- melt-quenched amorphous Ge0.1Te0.4Se0.5: r2SCAN+rVV10 (remark: a learned potential made the glass) ρ 4.948 g cm⁻³, Young's modulus of elasticity 17.4 GPa, average coordination number 2.30, mean nearest-neighbour bond distance 2.546 angstrom, formation energy 0.0160 eV atom⁻¹
- melt-quenched amorphous HfO2-TiO2-ZrO2 (30 mol% TiO2 and 20 mol% ZrO2, balance HfO2): r²SCAN (remark: a learned potential made the glass) zero-frequency dielectric constant 21.2
- melt-quenched amorphous Se37Ge36Te27: r²SCAN (remark: a learned potential made the glass) zero-frequency dielectric constant 15.9
- amorphous Si79Zr21 oxide: r2SCAN with HSE06's shift (remark: a learned potential made the glass) calculated E_g (Tauc) 5.91 eV, optical constant n at 633 nm 1.573
- amorphous Ge50Si11Se39: r2SCAN with HSE06's shift (remark: a learned potential made the glass) optical constant n at 1550 nm 3.651
- melt-quenched amorphous Si0.93Al0.07O1.09N0.59: r2SCAN with HSE06's shift (remark: a learned potential made the glass) calculated E_g (Tauc) 5.30 eV, optical constant n at 633 nm 1.677
- melt-quenched amorphous Si0.61Mg0.39O1.27N0.22: r2SCAN+rVV10 (remark: a learned potential made the glass) ρ 2.751 g cm⁻³, Young's modulus of elasticity 106 GPa, mean coordination of the cations 4.23, mean nearest-neighbour bond distance 1.809 angstrom, formation energy -2.67 eV atom⁻¹
- amorphous Ge20Se50Te30: r2SCAN with HSE06's shift (remark: a learned potential made the glass; this method failed a lab check: Tauc gap, between like materials) calculated E_g (Tauc) 1.04 eV